compound  case  theory  remark  result
Al at the Ru(0001)/TiN(111) coincidence interface with N-terminated TiN  one solute atom per 1.01 nm², matched at 16:13 surface cells, rotated by 13.9°, TiN strained by 0.3% and 0.3%  r²SCAN  this method missed its lab check; an idealized interface, with no sites tried inside the TiN  effect of solute on work of separation, per solute atom, Rice-Wang (positive = cohesion-enhancing, negative = embrittling), TiN-side fracture surface carrying the solute -0.42 eV; shift in the work of separation per unit interface area due to segregation, for cleavage leaving the solute on TiN -0.07 J m-2
H at the coincidence-site interface formed by Cu(111) and 3C-SiC(-1-1-1) with C termination  one solute atom per 0.72 nm², matched at 13:9 surface cells, rotated by 13.9°, SiC strained by -1.4% and -1.4%  GGA-PBEsol  the same calculation in r2SCAN missed its lab check; an idealized interface, with no sites tried inside the SiC; includes a transfer of charge that parted faces wouldn't have  effect of solute on work of separation, per solute atom, Rice-Wang (positive = cohesion-enhancing, negative = embrittling), SiC-side fracture surface carrying the solute -2.35 eV
S at the coincidence interface of Cu(111) with two sheets of graphene  one solute atom per 0.66 nm², matched at 12:13 surface cells, rotated by 16.1°, graphene strained by -1.5% and -1.5%  RPBE+D4  the same calculation in r2SCAN missed its lab check; an idealized interface, with no sites tried inside the graphene  segregation-induced change in the ideal work of separation per solute atom left on the graphene side (Rice-Wang, negative = embrittling) 3.54 eV
substitutional P on Co sites at the Σ11 (113)[1-10] symmetric tilt grain boundary of fluorite-type CoSi2  one solute atom per 0.94 nm²  RPBE  not checked against measurements; the fracture surfaces are metastable  free-surface minus interface segregation energy per solute atom (Rice-Wang, negative = embrittling), with the solute at its as-cleaved surface site -0.54 eV